Simulation summary

Compound & Symmetry & System & Functional & Surface formation energy [J m⁻²] \\
\hline
barium monosilicide(010) surface & Cmcm & Ba termination above Si & DFT-r2SCAN & 0.30 \\
Fe2O(SO4)2 & C2/m & (11-1) surface, ending in O (out of OS) over O, S (out of OS) and O & r2SCAN+U & 0.53 \\
cristobalite-like GeSe2 & I-42d & (101) surface, ending in half a plane of Se over Se and Ge & r2SCAN+rVV10 & 0.55 \\
Pr$_{6}$RuBr$_{10}$(011) surface & P$\bar{1}$ & Br termination above Br (out of PrBr), Br, Pr, Pr (out of PrBr) and PrBr & r2SCAN+rVV10 & 0.21 \\